Computed values

Q: What does r2SCAN give for LiSr2FeN2 (space group P4_2/mnm)?
A: The maximum altermagnetic splitting ΔE_max is 0.26 eV, the average altermagnetic spin splitting is 0.062 eV and the E(lowest non-altermagnetic order) − E(lowest altermagnetic order) is 0.4 meV per magnetic atom.

Task: estimate the r²SCAN+rVV10 result for AuSbF2 (space group P-1).
Answer: E_form -1.64 eV per atom

Task: estimate the r²SCAN+U result for MgNiMnO4 (space group Pmma).
Answer: elastic shear modulus 90 GPa and Young's modulus 223 GPa

Task: estimate the r²SCAN+U+rVV10 result for YCoTiI7 (space group C2/m).
Answer: density ρ 5.03 g/cc and energy relative to competing phases 57 meV per atom